| formula | space group | method | ρ [g cm⁻³] | formation energy with respect to competing phases [meV atom⁻¹] |
|---|---|---|---|---|
| MnRh2O4 | Fd-3m | r2SCAN+U | 6.70 | -15 |